Simulation summary

## low-density a-InGaZnO$_{4}$ (ρ = 5.53 g/cm³), Ga atom (bonded to 4 O; 3.75 Å from the defect) at an O vacancy (charge +2; the missing O was bonded to 1 Ga and 2 Zn; nearest metals Zn at 2.3 Å, Ga at 2.3 Å, Ga at 3.0 Å, Zn at 3.2 Å and Ga at 3.8 Å)
HSE06 on r²SCAN geometries results
remark: such values missed their lab check; a learned potential made the glass; includes a lasting rearrangement of the glass
⁷¹Ga quadrupolar coupling constant C_Q: -13.3 MHz